DFT results

## Zr₃ScAg₄ (#107)
HSE12 results
volume: 20.1 Å³ per atom